Calculated properties

Crystal & Symmetry & Case & Functional & Remark & Result \\
\hline
PF3 adsorbed on Ru/Si-terminated CsCl-type RuSi(110) & - & 0.97 nm² cell & optB88-vdW//rev-vdW-DF2 & not checked against measurements; at best metastable in rev-vdW-DF2; a forced packing, past saturation & average E_ads at 7.2 adsorbates/nm², negative for exothermic adsorption -0.30 eV \\
solid Zr(C5Me5)(iPr-famd)Cl2 & - & molecular crystal, space group P212121, 4 formula units per primitive cell, an ordered model of a disordered crystal & r²SCAN-D4//rev-vdW-DF2 & the same calculation in rev-vdW-DF2 missed its lab check on differences between like compounds & sublimation energy excluding zero-point and thermal contributions 116.7 kJ mol⁻¹; enthalpy of sublimation at 298 K, estimated as the static sublimation energy minus 2RT 111.8 kJ mol⁻¹; change in D4 dispersion energy on sublimation (static, gas minus crystal) 71.3 kJ mol⁻¹ \\
amorphous InGaZnO4 (cooled at 3 K/ps) & - & O atom (bonded to 2 In and 2 Ga at 1.91 to 2.22 Å), defect-free, quenched sample 3 & r²SCAN & such values missed their lab check; a learned potential made the glass; the sign means little, as η is near 1 & ¹⁷O quadrupole coupling C_Q (eQV_zz/h) -3.01 MHz; EFG tensor asymmetry 0.93 \\
clean Ru(0001) & - & reaction APTES → Si(OEt)2(C3H8N)* + OEt* (APTES = (3-aminopropyl)triethoxysilane), 1.01 nm² cell & RPBE//r²SCAN+rVV10 & r2SCAN+rVV10 missed its lab check on barriers; crowded by its periodic images & barrier height measured from the adsorbed state 0.83 eV; transition-state energy referenced to the reactants at infinite separation 1.48 eV \\
dissociation of adsorbed CH2OH into adsorbed HCHO and H on the Co/Si-terminated CoSi2(110) surface & - & - & harmonic transition-state theory on rev-vdW-DF2 & this method missed its lab check on barriers & log10 k_fwd (s⁻¹) at 200 °C 10.7; log10 k_fwd (s⁻¹) at 300 °C 11.1; log10 k_fwd (s⁻¹) at 400 °C 11.4; log₁₀(k_−1/s⁻¹), reverse step, per site with θ = 1 for each reacting adsorbate, T = 300 °C 4.1 \\
α-cristobalite SiO2(101) with 4.9 F per nm² & - & etch step (*O)2SiF2 + CF2(g) → (*O)SiF2-CF2-*O (CF2 inserting into the Si-O back bond; once the site has reacted with 1 HF), 1.63 nm² cell & transition-state theory on HSE06-D3(BJ)//r²SCAN+rVV10 & r2SCAN+rVV10 missed its lab check on barriers & common logarithm of the rate in s⁻¹ per empty site for crossing the barrier from the gas at 1 Torr and 25 °C -6.6; common logarithm of the rate in s⁻¹ per empty site for crossing the barrier from the gas at 1 Torr and 250 °C -3.5; common logarithm of the rate in s⁻¹ per empty site for crossing the barrier from the gas at 1 Torr and 600 °C -1.7; base-10 logarithm of the first-order rate constant in s⁻¹ for reaction of the adsorbed reactant at 25 °C 1.2; base-10 logarithm of the first-order rate constant in s⁻¹ for reaction of the adsorbed reactant at 250 °C 5.1 \\
BuOH adsorbed on bare Co(0001) & - & coverage 1.19 per nm², intact & r²SCAN+rVV10 & - & net charge of the adsorbed species by Bader partitioning -0.03 e; adsorption-induced work function change -1.25 eV; unsigned net spin moment of the adsorbate by Hirshfeld population analysis 0.05 μ_B \\
Rh & No. 225 & hop of a single Pd impurity into an adjacent Rh vacancy, 2.69 Å jump with fractional vector 0, 0.5, 0.5 & PBEsol + a wind-force scattering model & the same calculation in r2SCAN missed its lab check; the calculated sign isn't robust; its sign is often wrong in transition metals & electromigration wind-force coefficient K, Z*_wind × ρ, with j parallel to the jump vector (negative = force in the direction of electron flow) -17 μΩ cm \\
gas-phase electron-impact dissociative ionization e + InF3(CO) → InF2(CO)⁺ + F + 2e & - & - & CCSD(T)//ωB97X-D3(BJ) & not checked against measurements & thermochemical threshold E_th(0 K) 12.92 eV \\
Mo(321) slab with an OH adsorbate layer & - & 1.11 nm² cell & rev-vdW-DF2 & - & Φ at 0.9 adsorbates per nm² 4.33 eV; Bader net charge per adsorbed species (mean) at 0.9/nm² -0.61 e; Φ at 3.6 adsorbates per nm² 3.89 eV; Bader net charge per adsorbed species (mean) at 3.6/nm² -0.60 e; Φ at 5.4 adsorbates per nm² 3.45 eV; Bader net charge per adsorbed species (mean) at 5.4/nm² -0.59 e \\
intermediate in the gas-phase exchange of ligands between Co(CH2CHCH2)(CO)3 and AlH3 to give CoH(CO)3 and AlH2(CH2CHCH2) & - & singlet, with both the old and the new bonds, off the path & PBE0-D3(BJ)//ωB97X-D3(BJ) (ωB97X-V for some structures) & not checked against measurements & enthalpy relative to the separated reactants at 298 K -64.1 kJ mol⁻¹ \\
CH3N(a) → CH2N(a) + H(a) on the Si-terminated (111) face of TiSi2, Strukturbericht C54 & - & - & r²SCAN+rVV10//rev-vdW-DF2 & the same calculation in rev-vdW-DF2 missed its lab check & forward activation barrier from the adsorbed reactant 1.17 eV \\
the reaction Ta(CH3)2Cl* → Ta(CH3)Cl* + CH3* on N-terminated ε-TaN(10-11) & - & - & harmonic transition-state theory on rev-vdW-DF2 & this method missed its lab check on barriers & log10 k_fwd (s⁻¹) at 200 °C 10.5; log10 k_fwd (s⁻¹) at 300 °C 11.0; log10 k_fwd (s⁻¹) at 400 °C 11.3; log₁₀(k_−1/s⁻¹), reverse step, per site with θ = 1 for each reacting adsorbate, T = 300 °C 6.9 \\
Au3Cd5 intermetallic & No. 140 & r2SCAN structure & r²SCAN + spin-orbit coupling + Boltzmann transport with a constant mean free path & the same calculation in r2SCAN missed its lab check & single-band carrier concentration at 295 K from the absolute value of the mean R_H 1.11 ×10²² cm⁻³; Hall mobility per nanometre of carrier mean free path (T = 295 K) 2.39 cm²/(V s) \\
aqueous [Ge(H2O)3]²⁺ & - & trigonal pyramidal, singlet & B3LYP-D4/C-PCM with 12 explicit outer waters & - & mean Ge–O(water) bond distance 1.977 angstrom; number of H-bonds donated to outer-shell waters 6; n_HB accepted from outer-shell waters 0.00 \\
bare TiN(100) & - & C atom (bonded to 2 H, O and C) of intact adsorbed EtOH, coverage 0.86 per nm² & r²SCAN ΔSCF on r²SCAN+rVV10 geometries & not checked against measurements & initial-state part of the C 1s shift (relative to C bonded to 2 H, O and C in gaseous EtOH, after adding the adsorbate-free surface's work function) 0.63 eV \\
AlN (10-10) face with all top aluminum sites singly occupied by OH and all top nitrogen sites singly occupied by hydrogen & - & Cl atom (bonded to Hf; one of 4 alike) of intact adsorbed HfCl4, coverage 1.08 per nm² & r²SCAN ΔSCF on r²SCAN+rVV10 geometries & its lab check passed, but had no case like this; the surface is metastable, as it has a lower form & Cl 2p3/2 binding energy (referenced to the vacuum level of the adsorbate-free surface, calibrated to one measured line) 203.18 eV \\
a 3-atom W cluster on Si(100)-(2×1), with one OH and one H on each dimer, and every OH on the same side of the row & - & lowest form found, including any reaction with the surface & r²SCAN+rVV10 & this method missed its lab check; it reacts with the surface, and a lower structure may well be missing & formation energy per atom with respect to bulk metal 2.80 eV; cluster binding energy per atom with respect to atoms in vacuum (> 0 if bound) 5.55 eV \\
H adsorbed on clean Cu(110), coverage 5.6 nm⁻² & - & 0.72 nm² cell & r²SCAN+rVV10 & from a provisional projection & back-bond strength as mean ICOHP before modification, Cu–Cu bonds that stay intact at surface Cu bonding to 1 added H -0.88 eV; post-modification mean ICOHP of surviving Cu-Cu back bonds at surface Cu bonded to 1 added H -0.81 eV \\
scandium nickel carbide Sc3NiC4 & No. 71 & r2SCAN structure, axes a < b < c & PBEsol & - & average Fermi velocity 3.67 ×10⁵ m/s \\
reaction Al(N(CH3)2)2(Cp)* → Al(N(CH3)2)2* + (Cp)* on Al-terminated RuAl(100) & - & - & harmonic transition-state theory on optB88-vdW//rev-vdW-DF2 & the same calculation in rev-vdW-DF2 missed its lab check on barriers & log10 k_fwd (s⁻¹) at 200 °C 9.3; log10 k_fwd (s⁻¹) at 300 °C 10.2; log10 k_fwd (s⁻¹) at 400 °C 10.8; log₁₀(k_−1/s⁻¹), reverse step, per site with θ = 1 for each reacting adsorbate, T = 300 °C 9.7; log10 of the reaction probability per gas-surface collision at 300 °C 0.0 \\
HfCp(NMe2)3 adsorbed on a free monolayer of MoS2, with one top S in 16 missing & - & coverage 0.72 per nm², intact & r²SCAN+rVV10 & the gap nearly closes, so it's sensitive to the cell and method & surface deformation energy 0.00 eV; adsorbate deformation energy 0.06 eV; interaction energy of adsorbate and substrate frozen in their adsorbed geometries -0.91 eV; E_ads,nl (nonlocal dispersion part of the adsorption energy) -0.69 eV \\
polar o-ZrO2 co-doped on the cation sublattice with Sc (3.12%) and Nb (3.12%) & - & stress-free, one quasi-random Zr30ScNbO64 cell, uniform polarization reversal with the polar and spacer layers swapping roles & PBEsol & the same calculation in r2SCAN+rVV10 missed its lab check; another path to the same state is lower; real films switch at far lower fields & homogeneous-switching coercive field from the path's steepest slope, forward 14.9 MV/cm; intrinsic coercive field from the maximum slope of the switching path, backward 15.6 MV/cm \\
o-Hf0.5Zr0.5O2(100)/a-SiO2 heterostructure & - & Zr atom (bonded to 7 O at 2.03 to 2.37 Å; 6.3 Å into the orthorhombic Hf0.5Zr0.5O2 from the interface) in a stack & HSE06 ΔSCF & atoms' shifts narrowly missed their lab check; one small model of the interface; the alloy is an ordered stand-in & shift in zirconium 3d binding energy from the average for atoms inside the orthorhombic-phase Hf0.5Zr0.5O2 -0.02 eV \\